According to HSE06, tetragonal Ga$_{3}$Cs (I-4m2, #119) has a calculated minimum direct band gap of 0.72 eV.
According to r2SCAN, trigonal Be$_{2}$RbF$_{5}$ (P321, #150) has a formation energy per atom of -3.43 eV per atom.
At the r2SCAN+rVV10, from the optical spectrum level, SrMgZnTe (F-43m) shows a plasma frequency of the Drude term of 3.86 eV.
At the r2SCAN level, TiOF2 (C2/m) shows a ρ of 3.29 g/cm3 and an atomization energy per atom of 5.82 eV per atom. Experiment gives TiOF2 (cubic, Pm-3m) a density of 3.09 g/cm³ (X-ray diffraction).
According to r2SCAN, C15 Ir$_{2}$Y (Fd-3m, #227) has a total magnetic moment per atom of 0.00 μB per atom.
At the r2SCAN level, orthorhombic GaKGe$_{2}$O$_{6}$ (C222$_{1}$, #20) shows a calculated minimum direct band gap of 3.97 eV.
At the r2SCAN+rVV10 level, CaZnAsF (P4/nmm) shows a ρ of 4.85 g/cm3, an energy above the convex hull of competing phases of 22 meV per atom and an atomization energy per atom of 4.05 eV per atom.
At the Boltzmann equation in PET-OMat, on a structure that the potential relaxed and DFT didn't level, tetragonal cesium uranate (Cs$_{2}$UO$_{4}$) (I4/mmm, #139) (temperature: 300) shows a relative coherence contribution to the lattice thermal conductivity at 300 K (BTE, machine-learned potential) of 6 %, a relative contribution of four-phonon processes to the scattering of heat-carrying modes at 300 K, from the Boltzmann transport equation with a machine-learned potential of 11 % and a phonon MFP at 50% of cumulative κ$_{L}$ at 300 K from the Boltzmann transport equation with an MLIP of 10.3 nm.
At the PBEsol level, rhombohedral ZnRh$_{3}$La$_{2}$ (R-3m, #166) shows an ω$_{log}$ of 10.6 meV, a defect-free London length λ$_{L}$ of 63 nm, an intrinsic coherence length ξ$_{0}$ of 309 nm, a Fermi-surface variation of the superconducting energy gap Δ of 50 % and a product λ⟨ω²⟩ of EPC constant and mean square phonon frequency of 88 meV².
According to r2SCAN+U, averaged at 300 K, LiMnIO6 (R3) has a mean hole effective mass m$_{h}$* of 5.30 m_e.
At the r2SCAN+D4 level, NO3Br (P21) shows a ρ of 2.73 g/cm3 and an energy above the convex hull of competing phases of 68 meV per atom.
At the HSE06 level, CPN3 (R-3c) shows a formation energy per atom of 0.23 eV per atom.